First-principles data

monoclinic KInSTe (Cc, No. 9), in the unit cell of AgInSTe by MACE-MPA-0 (machine-learned potential) (remark: without LO-TO splitting) => top optical phonon 318 cm⁻¹